DFT results

| Crystal | Space group | System | Method | Remark | Result |
|---|---|---|---|---|---|
| NaHf2N3 | #164 | potassium replacing sodium (KNa), 1 out of 4 | HSE06 | - | calculated widest gap near the Fermi level 2.928 eV; calculated gap between filled and empty levels 2.928 eV |
| CrAl3 | - | (0001) film, about 9 Å thick, with Zn for the outermost Al | HSE12s | - | density of states within about 0.2 eV of the Fermi level 0.350 states/eV per atom; spin polarisation near the Fermi level -13.81 %; largest spin moment on one atom 4.138 μB |
| ZrGe2Si3N8 | Imm2 | neutral N vacancy (next to 1 Ge, 2 Si and 1 Zr), 28-atom cell, from the pure elements | r²SCAN | - | defect formation energy 3.30 eV |
| hafnium diantimonide | #129 | zirconium replacing hafnium (ZrHf), 1 out of 8 | r²SCAN | - | lattice constant a 4.119 Å; lattice constant c 8.581 Å; mean distance from the doped site to its 9 nearest neighbours 3.079 Å; change in volume per atom 0.186 % |
| FrSeO2F | P21/m | - | r²SCAN | doubtful: the cell isn't fully relaxed | volume 24.2 Å³ per atom |
| titanium monotelluride | #129 | neutral vacancy on the titanium sublattice (VTi), tellurium-rich, 32 atoms/cell | r2SCAN+D3(BJ)-ATM | - | defect formation energy -0.49 eV |
| BaVF6 | #148 | (11-20) slab, thickness t = 7.4 Å | r²SCAN | - | mean distance to the nearest neighbour 1.955 Å; distance between the film's outermost nuclei 6.295 Å; shortest distance between two atoms 1.792 Å |
| Ti9NbZn2 | #123 | magnesium replacing titanium (MgTi) (site 2 of 4), 1 out of 18 | SG4 | - | density of states within about 0.4 eV of the Fermi level 1.319 states/eV per atom |
| WRuO4 | Cmmm | - | PBEsol | - | density of states within about 0.2 eV of the Fermi level 0.457 states/eV per atom |
| NpSe3 | #11 | sheet, 1 ML | PBEsol+D4 | - | density of states within about 0.2 eV of the Fermi level 1.609 states/eV per atom; spin polarisation near the Fermi level 100 %; largest spin moment on one atom 3.180 μB |
| RhPd8 | #139 | - | r2SCAN+SOC | - | density of states within about 0.4 eV of the Fermi level 1.725 states/eV per atom |
| stannite Cu2HgGeS4 | I-42m | (100) surface, 13.6 Å film | r²SCAN | - | work function 6.13 eV |
| Nb3SnS6 | P6322 | Sb substituting for Nb (site 2 of 2), 1 in 12 | HSE06 | - | substitution energy 5.51 eV |
| LaCuAuGe2 | #119 | - | r²SCAN | - | energy of formation -0.62 eV per atom |
| HgZnS2 | Pm | - | r²SCAN | - | lattice constant a 6.914 Å; lattice constant b 3.977 Å; lattice constant c 9.882 Å |
| Rb₂LiCrBr₆ (rubidium lithium chromium bromide) | P3̄m1 | K substituting for Rb, site fraction 1/6 | r²SCAN | - | lattice constant a 7.386 Å; lattice constant c 6.406 Å; mean distance from the doped site to its 9 nearest neighbours 3.606 Å; change in volume per atom -0.324 % |
| Pd2Te3 | #148 | neutral vacancy on the palladium sublattice (VPd) (8-fold site), palladium-rich, 40 atoms/cell | r2SCAN+SOC | doubtful: it includes the strain energy of another functional's geometry | defect formation energy 0.44 eV |
| Ti5S4 | #87 | chlorine replacing sulfur (ClS), 1 out of 12 | r²SCAN | - | substitution energy 1.23 eV |
| PdAu7 | #225 | - | r²SCAN | - | density of states within about 0.4 eV of the Fermi level 0.284 states/eV per atom |
| Cs2ZnSnTe4 | #121 | - | LDA | - | energy of formation -0.65 eV per atom |
| In4AlN2As3 | #8 | cadmium replacing indium (CdIn) (next to 4 As), 1 out of 12 | r2SCAN+SOC | doubtful: it includes the strain energy of another functional's geometry | substitution energy 0.58 eV |
| Y2Pd9Te | #123 | platinum replacing palladium (PtPd) (site 2 of 4), 1 out of 36 | r²SCAN | - | lattice constant a 4.084 Å; lattice constant c 12.23 Å; mean distance from the doped site to its 12 nearest neighbours 2.893 Å; change in volume per atom 0.019 % |
| W5Mo | C2/m | (100) surface, 18.9 Å film | PBEsol | doubtful: this method may have relaxed the cell to another structure than the given one | density of states within about 0.2 eV of the Fermi level 0.733 states/eV per atom |
| Ga2SSe2 | I41md | neutral S vacancy, 30-atom cell | HSE06 | - | calculated widest gap near the Fermi level 0.946 eV; calculated gap between filled and empty levels 0.946 eV |